Calculated properties

PBEsol on HSE06 geometries gives Ga on Zr's site next to Nb on Zr's site in monoclinic ZrO2 (P21/c) (charge -1, spin 1/2, about C1 symmetry, nucleus: O with 3 Zr at 2.15 to 2.27 Å and 1 Nb at 2.19 Å, 2.19 Å from the atom with the most spin) an isotropic ¹⁷O hyperfine coupling a of 2.32 MHz, an axial ¹⁷O hyperfine coupling b (A∥ = a + 2b) of -3.81 MHz, a quadrupole coupling eQVzz/h of ¹⁷O of -1.08 MHz and a net spin on the atom (in its Voronoi cell) of 0.038 electrons. DD-PBE0 on HSE06 geometries gives a Nb atom occupying a Hf lattice site next to a Si atom occupying a Hf lattice site in m-hafnium oxide (charge 0, spin 1/2, about C1 symmetry, nucleus: O with 2 Hf at 2.04 to 2.10 Å and 1 Nb at 2.07 Å, 2.07 Å from the atom with the most spin) an isotropic ¹⁷O hyperfine coupling a of 3.31 MHz, an axial ¹⁷O hyperfine coupling b (A∥ = a + 2b) of -3.43 MHz, a quadrupole coupling eQVzz/h of ¹⁷O of -1.48 MHz and a net spin on the atom (in its Voronoi cell) of 0.034 electrons. r2SCAN on HSE06 geometries gives a Ca atom occupying an Y lattice site next to a Ge atom occupying an Y lattice site in C-type yttrium oxide (charge +1, spin 1/2, on the Y site with 6 O at a mean 2.28 Å and the Y site with 6 O at a mean 2.28 Å, about C1 symmetry, nucleus: O with 1 Ge at 1.81 Å and 3 Y at 2.46 to 2.68 Å, 2.76 Å from the atom with the most spin) (remark: in a test radical the isotropic part was over 25% off the all-electron value) an isotropic ¹⁷O hyperfine coupling a of -10.0 MHz and an axial ¹⁷O hyperfine coupling b (A∥ = a + 2b) of -11.6 MHz. r2SCAN on HSE06 geometries predicts that a Hf atom occupying an Al lattice site next to an O vacancy in theta-alumina (charge 0, spin 1/2, on the Al site with 6 O at a mean 1.93 Å and the O site with 3 Al at a mean 1.79 Å, about Cs symmetry, nucleus: O with 3 Al at 1.78 to 1.87 Å, 3.95 Å from the atom with the most spin, mean of 2 alike) (remark: in a test radical the isotropic part was over 25% off the all-electron value) has an isotropic ¹⁷O hyperfine coupling a of 1.65 MHz and an axial ¹⁷O hyperfine coupling b (A∥ = a + 2b) of -1.06 MHz. DD-PBE0 on HSE06 geometries gives an Al atom occupying a La lattice site next to a Ge atom occupying a La lattice site in A-lanthanum oxide (charge 0, spin 1/2, about C1 symmetry, nucleus: O with 1 Ge at 1.83 Å, 1 Al at 1.86 Å and 2 La at 2.63 to 2.64 Å, 1.83 Å from the atom with the most spin) (remark: this charge is never the stable one) an isotropic ¹⁷O hyperfine coupling a of -60.3 MHz, an axial ¹⁷O hyperfine coupling b (A∥ = a + 2b) of -12.9 MHz, a quadrupole coupling eQVzz/h of ¹⁷O of -4.94 MHz and a net spin on the atom (in its Voronoi cell) of 0.078 electrons. PBEsol on HSE06 geometries predicts that Al on Zr's site next to Si on Hf's site in HfZrO4 (Pc) (polar orthorhombic phase, Hf and Zr in alternate (001) planes, charge 0, spin 1/2, about C1 symmetry, nucleus: O with 1 Si at 1.86 Å, 1 Hf at 2.10 Å and 1 Zr at 2.25 Å, 2.23 Å from the atom with the most spin) (remark: a lower, rearranged state exists) has an isotropic ¹⁷O hyperfine coupling a of -35.9 MHz, an axial ¹⁷O hyperfine coupling b (A∥ = a + 2b) of -44.6 MHz, a quadrupole coupling eQVzz/h of ¹⁷O of -3.24 MHz and a net spin on the atom (in its Voronoi cell) of 0.280 electrons. r2SCAN on HSE06 geometries predicts that an Os atom occupying a Si lattice site in quartz (silica) (No. 154) (charge -1, spin 3/2, about C2 symmetry, nucleus: O with 2 Si at 1.61 Å, 4.44 Å from the atom with the most spin, mean of 2 alike) (remark: in a test radical the isotropic part was over 25% off the all-electron value) has an isotropic ¹⁷O hyperfine coupling a of -0.39 MHz and an axial ¹⁷O hyperfine coupling b (A∥ = a + 2b) of -0.16 MHz. PBEsol on HSE06 geometries predicts that Mg on In's site next to Mo on In's site in bixbyite In2O3 (Ia-3) (charge +1, spin 1/2, on the In site with 6 O at a mean 2.18 Å and the In site with 6 O at a mean 2.19 Å, about C1 symmetry, nucleus: O with 1 Mo at 1.94 Å and 3 In at 2.29 to 2.32 Å, 1.94 Å from the atom with the most spin) has an isotropic ¹⁷O hyperfine coupling a of -8.27 MHz, an axial ¹⁷O hyperfine coupling b (A∥ = a + 2b) of -5.55 MHz, a quadrupole coupling eQVzz/h of ¹⁷O of 2.20 MHz and a net spin on the atom (in its Voronoi cell) of 0.042 electrons. DD-PBE0 on HSE06 geometries predicts that a F atom occupying an O lattice site next to an O vacancy in rutile germanium dioxide (No. 136) (charge 0, spin 1/2, about C2v symmetry, nucleus: O with 3 Ge at 1.85 to 1.87 Å, 1.87 Å from the atom with the most spin, mean of 2 alike) has an isotropic ¹⁷O hyperfine coupling a of -56.6 MHz, an axial ¹⁷O hyperfine coupling b (A∥ = a + 2b) of -8.54 MHz, a quadrupole coupling eQVzz/h of ¹⁷O of 7.40 MHz and a net spin on the atom (in its Voronoi cell) of 0.052 electrons. PBEsol on HSE06 geometries predicts that interstitial C in beta-gallium oxide (charge +1, spin 1/2, about C1 symmetry, nucleus: O with 1 C at 1.34 Å and 2 Ga at 1.93 to 2.05 Å, 1.34 Å from the atom with the most spin) (remark: this charge is never the stable one) has an isotropic ¹⁷O hyperfine coupling a of -1.55 MHz, an axial ¹⁷O hyperfine coupling b (A∥ = a + 2b) of -13.1 MHz and a net spin on the atom (in its Voronoi cell) of 0.077 electrons.